Task: estimate the DFT-PBEsol result for Cl1 Cs1 F2 (No. 12).
Answer: lowest optical-branch frequency at the BZ center (negative for an imaginary mode) 62.93 cm-1

Q: What does PET-OMat-S (machine-learned potential) give for Hf2AgZn2 intermetallic (No. 127)?
A: The lowest optical-branch frequency at the BZ center (negative for an imaginary mode) is 58.61 cm-1.

Task: estimate the WC result for CsTlO2 (cesium thallium oxide) (No. 166).
Answer: lowest optical-branch frequency at the BZ center (negative for an imaginary mode) 55.78 cm-1

Task: estimate the MACE-MPA-0 (machine-learned potential) result for TaFe2Pt intermetallic (No. 119).
Answer: lowest optical-branch frequency at the BZ center (negative for an imaginary mode) 120.7 cm-1

Task: estimate the PET-OMat-S (machine-learned potential) result for Cu8In (I4/mmm).
Answer: lowest optical-branch frequency at the BZ center (negative for an imaginary mode) 103.8 cm-1

Task: estimate the MACE-MPA-0 (machine-learned potential) result for MnCo5Ga6 intermetallic (No. 71).
Answer: lowest optical-branch frequency at the BZ center (negative for an imaginary mode) 87.92 cm-1

Q: What does MACE-MPA-0 (machine-learned potential) give for Sc2InS (scandium indium sulfide) (No. 160)?
A: The lowest optical-branch frequency at the BZ center (negative for an imaginary mode) is 83.05 cm-1.

Q: What does DFT-PBEsol give for C3 Nb1 Si2 (No. 44)?
A: The lowest optical-branch frequency at the BZ center (negative for an imaginary mode) is 159.0 cm-1.

Q: What does rVV10 give for SrTl2O2 (strontium thallium oxide) (No. 166)?
A: The lowest optical-branch frequency at the BZ center (negative for an imaginary mode) is 34.98 cm-1.

Task: estimate the DFT-PBEsol result for Ni2AgCuIn8 (P422).
Answer: lowest optical-branch frequency at the BZ center (negative for an imaginary mode) 58.47 cm-1

Q: What does PET-OMAD-S (machine-learned potential) give for Ba2Rh intermetallic (No. 164)?
A: The lowest optical-branch frequency at the BZ center (negative for an imaginary mode) is 60.01 cm-1.

Task: estimate the DFT-PBEsol result for O1 S1 Y1 (No. 64).
Answer: lowest optical-branch frequency at the BZ center (negative for an imaginary mode) 74.31 cm-1

Q: What does MACE-MPA-0 (machine-learned potential) give for ScFeSi (scandium iron silicide) (No. 139)?
A: The lowest optical-branch frequency at the BZ center (negative for an imaginary mode) is 154.9 cm-1.

Q: What does MACE-MPA-0 (machine-learned potential) give for YZrGe (I4/mmm)?
A: The lowest optical-branch frequency at the BZ center (negative for an imaginary mode) is 80.79 cm-1.

Q: What does DFT-r2SCAN give for MnAu3 intermetallic (No. 139)?
A: The lowest optical-branch frequency at the BZ center (negative for an imaginary mode) is 68.81 cm-1.

Q: What does DFT-r2SCAN give for HfZr2Cr2N5 (hafnium zirconium chromium nitride) (No. 12)?
A: The lowest optical-branch frequency at the BZ center (negative for an imaginary mode) is 155.0 cm-1.